{"formula": "BaLa2O4", "sg": "Pnma", "xc": "r2SCAN", "static dielectric constant": 28.0}
{"formula": "BaCaVO(PO4)2", "sg": "P21/c", "case": "at 600 K", "xc": "r²SCAN+U", "50% thermal conductivity accumulation frequency [1/cm]": 51, "90% thermal conductivity accumulation frequency [1/cm]": 355}
{"formula": "Ag2 Fe1 O4 Sc1", "sg": "P-3m1", "xc": "r²SCAN+U", "root-mean-square displacement of silver along the c axis at 298 K [Å]": 0.070, "root-mean-square displacement of silver perpendicular to the c axis at 298 K [Å]": 0.117, "root-mean-square displacement of iron along the c axis at 298 K [Å]": 0.085, "root-mean-square displacement of iron perpendicular to the c axis at 298 K [Å]": 0.073, "root-mean-square displacement of scandium along the c axis at 298 K [Å]": 0.092, "root-mean-square displacement of scandium perpendicular to the c axis at 298 K [Å]": 0.063}
{"formula": "gallosilicate bromide sodalite (Na₄Ga₃Si₃O₁₂Br)", "case": "at 300 K", "xc": "r2SCAN", "50% thermal conductivity accumulation frequency [1/cm]": 35, "90% thermal conductivity accumulation frequency [1/cm]": 89}